Simulation summary

According to PBEsol, ordered Hf₀.₅Zr₁.₅NbN₃ (space group P3m1) (+1% isotropic strain within the (0001) plane) has a lattice constant a of 3.210 Å, a lattice constant c of 15.33 Å, a density of 8.759 g/cm³, a mean distance to the nearest neighbour of 2.241 Å, a shortest distance from Hf to its first shell of neighbours of 2.240 Å and a longest distance from Hf to its first shell of neighbours of 2.241 Å.